DFT results

When TiSeTe (P-6m2) is calculated with LDA, the average volume per atom is 22.6 Å^3/atom. We ran r²SCAN on orthorhombic ordered Sc<sub>0.75</sub>Al<sub>0.25</sub>N (Cmmm) (+1% [001] uniaxial strain) and found that its average volume per atom is 10.7 Å^3/atom. When rhombohedral HfTi<sub>2</sub>V<sub>2</sub>N<sub>5</sub> (R-3m) (+1.6% [0001] uniaxial strain) is calculated with r²SCAN, the average volume per atom is 9.7 Å^3/atom. We ran GGA-PBEsol on tetragonal ScSbGe<sub>2</sub>Te<sub>2</sub> (P4mm) and found that its average volume per atom is 23.1 Å^3/atom.